DFT results

crystal & symmetry & functional & mean voltage with Li down to 0.05 V [V] & capacity for Li down to 0.05 V [mAh/g] & change of volume with Li down to 0.05 V [%] \\
\hline
ScZrS$_{2}$ & R$\bar{3}$m & r2SCAN+rVV10 & 0.24 & 535 & 97 \\
Ta$_{2}$NbO$_{8}$ & C2 & DFT-r2SCAN & 0.99 & 736 & 68 \\
V2WO8 & Cm & DFT-r2SCAN & 1.32 & 1037 & 64 \\